{"compound": "Ni2ScSi", "space_group": "P63/mmc", "system": "neutral nickel vacancy defect, 32 atoms per supercell", "method": "r2SCAN", "D(E) averaged from about 0.4 eV below to about 0.4 eV above EF [states/eV per atom]": 0.506}
{"compound": "rhombohedral barium bismuthate", "system": "substitutional strontium on the barium site, 1 out of 6", "method": "PBEsol", "remark": "doubtful: the average over energy may be far from the value at the Fermi level itself, and can even change the other way", "D(E) averaged from about 0.4 eV below to about 0.4 eV above EF [states/eV per atom]": 0.071}
{"compound": "Cu9Sn2Sb", "space_group": "C2/m", "method": "r2SCAN+SOC", "D(E) averaged from about 0.4 eV below to about 0.4 eV above EF [states/eV per atom]": 0.271}
{"compound": "NbCr2Se6", "space_group": "C2/m", "system": "neutral Cr vacancy, 27-atom cell", "method": "r2SCAN+rVV10", "D(E) averaged from about 0.4 eV below to about 0.4 eV above EF [states/eV per atom]": 0.342, "spin polarization near EF [%]": 52.72, "cell spin magnetic moment [μB]": 13.12, "largest single-site spin moment (m_max) [μB]": 2.912}